{"compound": "chalcopyrite CuInTe2", "system": "Te 3d photoelectron line, reference: NiTe2, in space group 164", "method": "DFT (r2SCAN)", "electron binding energy with the valence band edge Ev taken as zero [eV]": 572.94, "shift in binding energy [eV]": 0.32, "ΔBE (initial-state contribution) [eV]": -0.45, "core-hole screening contribution to the binding energy shift [eV]": 0.77}
{"compound": "lithium barium manganese oxide LiBaMnO3", "space_group": "#63", "method": "r²SCAN+U", "remark": "without LO-TO splitting", "highest phonon wavenumber at q = 0 (without LO–TO splitting) [cm^-1]": 621}
{"compound": "FeGa2F9", "space_group": "P-3m1", "method": "r²SCAN+U", "remark": "without LO-TO splitting", "highest phonon wavenumber at q = 0 (without LO–TO splitting) [cm^-1]": 699}
{"compound": "ordered Cd0.5Zn0.5S", "space_group": "#26", "method": "DFT (r2SCAN)", "largest thickness-shear coupling k² [%]": 2.5, "max. e31,f (clamped film) [C/m²]": 0.36, "maximum piezoelectric energy-harvesting figure of merit (FOM) [GPa]": 1.6}
{"compound": "ordered BaTe0.5S0.5", "space_group": "#194", "method": "r²SCAN+rVV10", "F_vib(50 K) [meV atom⁻¹]": 18, "F_vib(100 K) [meV atom⁻¹]": 11, "F_vib(200 K) [meV atom⁻¹]": -18, "F_vib(298 K) [meV atom⁻¹]": -59, "F_vib(600 K) [meV atom⁻¹]": -229, "F_vib(1000 K) [meV atom⁻¹]": -515}
{"compound": "lithium gold sulfide Li3AuS2", "space_group": "#72", "system": "mobile electrons", "method": "r²SCAN + SOC", "S (900 K, doping 1e+18 cm⁻³) [μV/K]": -586, "S (900 K, doping 1e+19 cm⁻³) [μV/K]": -388, "S (900 K, doping 1e+20 cm⁻³) [μV/K]": -199, "S (900 K, doping 1e+21 cm⁻³) [μV/K]": -52}
{"compound": "NaSc(BH4)4", "space_group": "#63", "method": "DFT (r2SCAN)", "K0 [GPa]": 8.5}
{"compound": "sodium cobalt sulfide Na2CoS2", "space_group": "#72", "method": "DFT (r2SCAN)", "rms displacement u_rms of S along [100] at T = 298 K [Å]": 0.130, "root mean square displacement (RMSD) of S along the crystallographic b axis at 298 K [Å]": 0.123, "rms vibrational amplitude of sulfur in the c direction at 298 K [Å]": 0.113}